Simulation summary

With r²SCAN+rVV10 with HSE06 band edges, we obtain for I41/amd Sn(100) on Pmc21 AlInN2(100) [wurtzite (11-20)] (remark: this method failed a lab check: a barrier's change between two metals on one substrate) a Schottky barrier to the conduction band of 0.448 eV and a Schottky barrier to the valence band of 2.07 eV.
Calculations on Im-3m Na(111) on Fm-3m Co2FeSi(111) with r²SCAN+rVV10 yield an interfacial work of separation of 1.54 J m-2, a shortest distance across the interface of 2.91 angstrom and a CPD of -2.42 eV.
Calculations on Sm0.9Nb0.1O1.6 on 4H-SiC with r²SCAN with hybrid band edges (remark: a learned potential made the glass; this method failed a lab check: barrier for electrons; 4f levels left out) yield an electron barrier from 4H-SiC into Sm0.9Nb0.1O1.6 of -0.167 eV.
With r²SCAN+rVV10 with HSE06 band edges, we obtain for La2O3(0001) [P-3m1] on top of MoTe2(0001) [P63/mmc] a hole barrier from La2O3 into MoTe2 of -0.822 eV and an electron barrier from MoTe2 into La2O3 of 3.24 eV.
Calculations on P21/m TiS3(001) on Pna21 CdP2(010), fit 2 with r²SCAN+rVV10 yield an interfacial work of separation of 0.326 J m-2, a shortest distance across the interface of 2.72 angstrom and a dipole-induced potential shift at the interface of 0.721 eV.
With r²SCAN+rVV10 with HSE06 band edges, we obtain for SiGe(110) [F-43m] on top of HfSiO4(101) [I41/amd] a hole barrier from SiGe into HfSiO4 of 3.04 eV and an electron barrier from HfSiO4 into SiGe of -3.24 eV.
With r²SCAN+rVV10, we obtain for the Cd(0001)/single-layer HfSe2 junction an ideal work of separation (unrelaxed) of 0.506 J m-2, an interlayer distance of 3.12 angstrom, a contact work function of 3.93 eV and a vacuum level change (sheet-covered minus bare surface) of 0.945 eV.
Calculations on PbTiO3(100) [Pm-3m] on top of Sr2Nb2O7(010) [Cmc21], coincidence cell 2 with r²SCAN+rVV10 with HSE06 band edges yield a hole barrier from PbTiO3 into Sr2Nb2O7 of 1.61 eV and an electron barrier from Sr2Nb2O7 into PbTiO3 of 0.261 eV.
With r²SCAN+rVV10, we obtain for C2/m TaSb2(20-1) on Imma Zn2SnO4(010) [spinel (110)] (remark: this method failed a lab check: work of separation) an interfacial work of separation of 1.29 J m-2.
With r²SCAN+rVV10 with HSE06 band edges, we obtain for 1L-CdCl2/1L-WSSe an electron barrier from WSSe into CdCl2 of -0.233 eV.
With r²SCAN+rVV10 with HSE06 band edges, we obtain for Fm-3m MgO(100) on F-43m YNiSb(100) a hole barrier from MgO into YNiSb of -3.88 eV and an electron barrier from YNiSb into MgO of 2.41 eV.
With r2SCAN, we obtain for PtTl on amorphous Al2O3 (remark: a learned potential made the glass; this method failed a lab check: effective work function on HfO₂) an effective workfunction Φ_eff of 4.22 eV.
Calculations on PdCoO2(01-12) [R-3m] on top of GaN(0001)A [P63mc] with r²SCAN+rVV10 (remark: this method failed a lab check: work of separation) yield an interfacial work of separation of 1.99 J m-2.
With r2SCAN, we obtain for TaV on amorphous SiO2 (remark: a learned potential made the glass) an effective workfunction Φ_eff of 4.15 eV, a workfunction of the detached gate metal of 3.93 eV and a work of separation W_sep without relaxation of 2.38 J m-2.
With r²SCAN+rVV10, we obtain for V2MoO8(010) [Cmm2] on top of ZnS(110) [F-43m] an interfacial work of separation of 0.714 J m-2, a shortest distance across the interface of 1.96 angstrom and a dipole-induced potential shift at the interface of 0.458 eV.
With r²SCAN+rVV10, we obtain for GeSe(001) [Pnma] on top of ZnGeN2(010) [Pna21] an interfacial work of separation of 0.685 J m-2, a shortest distance across the interface of 1.96 angstrom and a dipole-induced potential shift at the interface of -0.281 eV.
Calculations on Ta2ZrN [P4/nmm] with r2SCAN yield a calculated density of 12.59 g/cm³, a decomposition energy ΔEd (compound minus competing phases) of 36 meV per atom, a cohesive energy Ec of 7.54 eV per atom and a total DOS at the Fermi energy of 0.62 per eV per atom.
With r²SCAN+rVV10, we obtain for BaMoO4(001) [I41/a] on top of GaAs(100) [F-43m] an interfacial work of separation of 0.757 J m-2 and a dipole-induced potential shift at the interface of -1.49 eV.
Calculations on WSi2(001) [I4/mmm] on top of WO3(001) [P4/nmm] with r²SCAN+rVV10 yield a shortest distance across the interface of 1.65 angstrom and a dipole-induced potential shift at the interface of -1.64 eV.
Calculations on YSb(100) [Fm-3m] on top of PtCoO2(0001) [R-3m], coincidence cell 2 with r²SCAN+rVV10 yield an interfacial work of separation of 3.91 J m-2, a shortest distance across the interface of 2.53 angstrom and a CPD of -1.22 eV.
With r²SCAN+rVV10 with HSE06 band edges, we obtain for K2PtS2(001) [Immm] on top of BiVO4(010) [C2/c] a hole barrier from K2PtS2 into BiVO4 of 2.23 eV and an electron barrier from BiVO4 into K2PtS2 of 1.49 eV.
Calculations on ZnPdF6(01-12) [R-3] on top of WS2(0001) [P63/mmc] with r²SCAN+rVV10 with HSE06 band edges yield a hole barrier from ZnPdF6 into WS2 of -3.22 eV and an electron barrier from WS2 into ZnPdF6 of -0.819 eV.
Calculations on P4/mmm K2PdCl4(100) on Pnma YF3(101) with r²SCAN+rVV10 with HSE06 band edges yield a hole barrier from K2PdCl4 into YF3 of 4.52 eV and an electron barrier from YF3 into K2PdCl4 of -2.74 eV.
Calculations on Au(111) [Fm-3m] on top of B6As(0001) [R-3m] with r²SCAN+rVV10 (remark: this method failed a lab check: work of separation) yield an interfacial work of separation of 2.78 J m-2.
With r²SCAN+rVV10, we obtain for Pm-3m BaNbO3(110) on R-3m PtCoO2(01-12) an interfacial work of separation of 1.50 J m-2, a shortest distance across the interface of 1.86 angstrom and a CPD of -1.92 eV.
With r²SCAN+rVV10 with HSE06 band edges, we obtain for NdZn(100) [Pm-3m] on GaP(100) [F-43m] (remark: this method failed a lab check: a barrier's change between two metals on one substrate; 4f levels left out) a Schottky barrier to the conduction band of 1.15 eV and a Schottky barrier to the valence band of 1.06 eV.
Calculations on YSrF5 [C2/c] with r2SCAN yield a net magnetic moment μ of 0.00 μB per atom.
With r²SCAN+rVV10, we obtain for P-3m1 PdTe2(0001) on I-4 InPS4(100) (remark: this method failed a lab check: work of separation) an interfacial work of separation of 0.216 J m-2.
With r²SCAN+rVV10, we obtain for CuScS2(11-20) [P3m1] on top of CsS(101) [Immm] an interfacial work of separation of 0.553 J m-2, a shortest distance across the interface of 2.65 angstrom and a dipole-induced potential shift at the interface of 3.02 eV.
With r²SCAN+rVV10, we obtain for Ta(110) [Im-3m] on top of Se(10-10) [P3121] a shortest distance across the interface of 2.52 angstrom and a dipole-induced potential shift at the interface of -0.0190 eV.
With r²SCAN+rVV10, we obtain for P6/mmm TaB2(10-12) on I-42d CuPN2(101) a shortest distance across the interface of 1.98 angstrom and a dipole-induced potential shift at the interface of -0.759 eV.
Calculations on SrMg2Sb2(0001) [P-3m1] on top of LaSF(101) [P4/nmm], coincidence cell 3 with r²SCAN+rVV10 with HSE06 band edges yield a hole barrier from SrMg2Sb2 into LaSF of 2.47 eV and an electron barrier from LaSF into SrMg2Sb2 of 1.41 eV.